DFT results

Formula  System  Method  Remark  Desorption energy [eV]
otherwise unpassivated InAs(110) surface  reaction Cl* → Cl(g) (desorption of a radical) at a surface In atom, with a bare neighbouring As atom, 1.57 nm² surface cell  RPBE//r²SCAN+rVV10  not checked against measurements  2.22
otherwise clean InAs(001)-β2(2×4)  reaction H* → H(g) (desorption of a radical) at a surface As atom, a neighbouring As bears nothing, the dimer is a top one, 2.96 nm² cell  RPBE//r²SCAN+rVV10  not checked against measurements  1.79